DFT results

When a niobium-on-molybdenum substitution in MoFeIr₆ [P4/mmm] (1 out of 4) is calculated with MS1 (remark: not the ground state), the density of states within about 0.4 eV of the Fermi level is 0.718 states/eV per atom, the spin polarisation near the Fermi level is 17.26 %, the net spin moment of the cell is 14.8 μB and the largest spin moment on one atom is 3.219 μB.
We ran DFT-PBEsol on neutral cadmium on the mercury site (site 1 of 2) in CdHgZnSe₃ [P1] (24-atom simulation cell) and found that its mean outward shift of the defect site's first shell of neighbours is -0.017 Å and its largest shift of a host atom is 0.022 Å.
When a neutral Al vacancy (next to 10 Al and 2 Cu) in CuAl7 [P1] (32-atom cell, Al-rich) is calculated with DFT (r2SCAN), the formation energy is 0.80 eV.
When a nickel-on-indium substitution (6-fold site) in In₃S₄ [I4₁/amd] (1 out of 12) is calculated with DFT-PBEsol, the substitution energy is -0.40 eV.
When a neutral Se vacancy (site 1 of 4) in Se [P212121] (32-atom cell) is calculated with HSE06+D3(BJ), the calculated widest gap near the Fermi level is 2.183 eV and the calculated gap between filled and empty levels is 2.183 eV. Measurements on undoped Se (P3121) find a band gap of 1.74 eV.
We ran DFT (LDA) on La₂PtNi₃As₄ [C222] and found that its density of states within about 0.4 eV of the Fermi level is 0.500 states/eV per atom.
We ran DFT-PBEsol on the (110) facet of Ta₂NbWC₄ [P4mm] (d_slab = 4.4 Å) and found that its surface energy is 1.77 J/m2.
When a neutral copper vacancy in Hf₂AgCu [P4mm] (32-atom simulation cell) is calculated with DFT (r2SCAN), the mean outward shift of the defect site's first shell of neighbours is -0.009 Å and the largest shift of a host atom is 0.065 Å.
When Heusler Co₂FeGe [Fm3̄m] is calculated with DFT-PBEsol, the density of states within about 0.4 eV of the Fermi level is 1.193 states/eV per atom, the spin polarisation near the Fermi level is -66.96 %, the largest spin moment on one atom is 2.740 μB, the magnetocrystalline anisotropy (positive for an easy axis) is 0.000 meV/atom, the magnetocrystalline anisotropy per volume (positive for an easy axis) is 0.000 MJ/m³ and the orbital moment of the most magnetic element is 0.071 μB.
We ran r²SCAN+rVV10 on a hafnium-on-tantalum substitution in Ba₂TiTaO₆ [Fm3̄m] (1 out of 4) and found that its density of states within about 0.4 eV of the Fermi level is 0.214 states/eV per atom.
We ran MVS on a sulfur-on-phosphorus substitution in FePdP [P4/nmm] (1 out of 8) and found that its density of states within about 0.4 eV of the Fermi level is 0.929 states/eV per atom.
When a chlorine-on-sulfur substitution (next to 1 Ag and 3 Ni) in Ni₆AgS₈ [R3̄] (1 out of 16) is calculated with PET-MAD-S 1.6 (machine-learned potential), the substitution energy is -0.13 eV.
When the (001) facet of CaMgAuAl [C2/m] (d_slab = 15.1 Å) is calculated with DFT-PBEsol, the work function is 3.35 eV.
When the (010) facet of ordered InP₀.₄Sb₀.₆ [Immm] (d_slab = 11.5 Å) is calculated with DFT (r2SCAN), the mean distance to the nearest neighbour is 2.739 Å, the distance between the film's outermost nuclei is 10.99 Å and the shortest distance between two atoms is 2.599 Å.
When Mg₂YCu₂Ge₂ [R3̄m] is calculated with DFT (r2SCAN), the calculated band gap is 0.00 eV.
We ran DFT (r2SCAN) on the (010) facet of MnFe₄ [Fmmm] (d_slab = 5.9 Å) (remark: doubtful) and found that its magnetic moment is 2.55 μB/atom.